{"compound": "InAlSb2", "space_group": "R3m", "system": "holes in the valence band", "method": "HSE06+SOC", "highest power factor over relaxation time (300 K) [×10¹⁰ W/(m K² s)]": 4.2, "highest power factor over relaxation time (600 K) [×10¹⁰ W/(m K² s)]": 14, "highest power factor over relaxation time (900 K) [×10¹⁰ W/(m K² s)]": 27}
{"compound": "Cd2Sn2Sb3As", "space_group": "C2", "system": "electrons in the conduction band", "method": "r2SCAN+SOC", "remark": "The undoped crystal's own electrons and holes change the coefficient by 10 μV/K or more up to 10¹⁸ per cm³ at 300 K, up to 10¹⁸ at 600 K and up to 10¹⁹ at 900 K, and the second set's often at heavier doping and lower temperature too. Those values hang on the gap, and on giving electrons and holes the same relaxation time. r2SCAN usually makes a gap too narrow. HSE06 gives these bands a gap of 0.04 eV", "highest power factor over relaxation time (with a coefficient of at least 100 microvolt per K, 600 K) [×10¹⁰ W/(m K² s)]": 21}
{"compound": "Ca3BiP", "space_group": "Pnma", "system": "holes in the valence band", "method": "HSE06+SOC", "highest power factor over relaxation time (300 K) [×10¹⁰ W/(m K² s)]": 3.8, "highest power factor over relaxation time (600 K) [×10¹⁰ W/(m K² s)]": 11, "highest power factor over relaxation time (900 K) [×10¹⁰ W/(m K² s)]": 15}
{"compound": "WMoSe4", "space_group": "Cmm2", "system": "electrons in the conduction band", "method": "HSE06+SOC", "highest power factor over relaxation time (300 K) [×10¹⁰ W/(m K² s)]": 19, "highest power factor over relaxation time (600 K) [×10¹⁰ W/(m K² s)]": 56, "highest power factor over relaxation time (900 K) [×10¹⁰ W/(m K² s)]": 89}
{"compound": "SrB4O6F2", "space_group": "P-1", "system": "electrons in the conduction band", "method": "r2SCAN+SOC", "highest power factor over relaxation time (300 K) [×10¹⁰ W/(m K² s)]": 3.4, "highest power factor over relaxation time (600 K) [×10¹⁰ W/(m K² s)]": 9.5, "highest power factor over relaxation time (900 K) [×10¹⁰ W/(m K² s)]": 17}
{"compound": "Ca4Al6O12S", "space_group": "I-43m", "system": "holes", "method": "r2SCAN+SOC", "remark": "The holes are so heavy that they may hop rather than move in bands, which the calculation assumes", "highest power factor over relaxation time (300 K) [×10¹⁰ W/(m K² s)]": 0.34, "highest power factor over relaxation time (600 K) [×10¹⁰ W/(m K² s)]": 0.21, "highest power factor over relaxation time (900 K) [×10¹⁰ W/(m K² s)]": 0.15}
{"compound": "ZnInPS", "space_group": "R3m", "system": "holes in the valence band", "method": "HSE06+SOC", "highest power factor over relaxation time (300 K) [×10¹⁰ W/(m K² s)]": 9.1, "highest power factor over relaxation time (600 K) [×10¹⁰ W/(m K² s)]": 26, "highest power factor over relaxation time (900 K) [×10¹⁰ W/(m K² s)]": 43}
{"compound": "BaMg2Hf2O7", "space_group": "I4/mmm", "system": "electrons", "method": "r2SCAN+SOC", "highest power factor over relaxation time (300 K) [×10¹⁰ W/(m K² s)]": 8.6, "highest power factor over relaxation time (600 K) [×10¹⁰ W/(m K² s)]": 22, "highest power factor over relaxation time (900 K) [×10¹⁰ W/(m K² s)]": 45}
{"compound": "GeF2 (germanium(II) fluoride)", "space_group": "P212121", "system": "holes in the valence band", "method": "HSE06+SOC", "highest power factor over relaxation time (300 K) [×10¹⁰ W/(m K² s)]": 5.8, "highest power factor over relaxation time (600 K) [×10¹⁰ W/(m K² s)]": 15, "highest power factor over relaxation time (900 K) [×10¹⁰ W/(m K² s)]": 24}
{"compound": "GeAs2 (germanium diarsenide)", "space_group": "Pbam", "system": "electrons in the conduction band", "method": "HSE06+SOC", "highest power factor over relaxation time (with a coefficient of at least 100 microvolt per K, 300 K) [×10¹⁰ W/(m K² s)]": 11}
{"compound": "BaAu2F12", "space_group": "P-4m2", "system": "holes in the valence band", "method": "r2SCAN+SOC", "remark": "The holes are so heavy that they may hop rather than move in bands, which the calculation assumes", "highest power factor over relaxation time (300 K) [×10¹⁰ W/(m K² s)]": 9.3, "highest power factor over relaxation time (600 K) [×10¹⁰ W/(m K² s)]": 14, "highest power factor over relaxation time (900 K) [×10¹⁰ W/(m K² s)]": 13}
{"compound": "YMgCuP2", "space_group": "P3m1", "system": "holes in the valence band", "method": "HSE06+SOC", "highest power factor over relaxation time (with a coefficient of at least 100 microvolt per K, 900 K) [×10¹⁰ W/(m K² s)]": 31}
{"compound": "Ag2ZnIn2S5", "space_group": "Cm", "system": "holes in the valence band", "method": "r2SCAN+SOC", "remark": "The undoped crystal's own electrons and holes change the coefficient by 10 μV/K or more up to 10¹⁸ per cm³ at 600 K and up to 10¹⁹ at 900 K, and the second set's often at heavier doping and lower temperature too. Those values, of which some even have their sign reversed, hang on the gap, and on giving electrons and holes the same relaxation time. r2SCAN usually makes a gap too narrow. HSE06 gives these bands a gap of 1.25 eV", "highest power factor over relaxation time (300 K) [×10¹⁰ W/(m K² s)]": 7.1, "highest power factor over relaxation time (600 K) [×10¹⁰ W/(m K² s)]": 13, "highest power factor over relaxation time (900 K) [×10¹⁰ W/(m K² s)]": 17}
{"compound": "Sr3Sc2Bi4", "space_group": "C2/m", "system": "holes in the valence band", "method": "HSE06+SOC", "highest power factor over relaxation time (300 K) [×10¹⁰ W/(m K² s)]": 4.7, "highest power factor over relaxation time (600 K) [×10¹⁰ W/(m K² s)]": 10, "highest power factor over relaxation time (900 K) [×10¹⁰ W/(m K² s)]": 15}
{"compound": "Cs2NaAsO4", "space_group": "P21/m", "system": "holes in the valence band", "method": "HSE06+SOC", "remark": "The holes are so heavy that they may hop rather than move in bands, which the calculation assumes", "highest power factor over relaxation time (300 K) [×10¹⁰ W/(m K² s)]": 10, "highest power factor over relaxation time (600 K) [×10¹⁰ W/(m K² s)]": 14, "highest power factor over relaxation time (900 K) [×10¹⁰ W/(m K² s)]": 13}
{"compound": "defect chalcopyrite mercury gallium telluride", "space_group": "I-4", "system": "electrons in the conduction band", "method": "r2SCAN+SOC", "remark": "The undoped crystal's own electrons and holes change the coefficient by 10 μV/K or more up to 10¹⁸ per cm³ at 900 K, and the second set's often at heavier doping and lower temperature too. Those values hang on the gap, and on giving electrons and holes the same relaxation time. r2SCAN usually makes a gap too narrow. HSE06 gives these bands a gap of 1.25 eV", "highest power factor over relaxation time (300 K) [×10¹⁰ W/(m K² s)]": 7.0, "highest power factor over relaxation time (600 K) [×10¹⁰ W/(m K² s)]": 21, "highest power factor over relaxation time (900 K) [×10¹⁰ W/(m K² s)]": 40}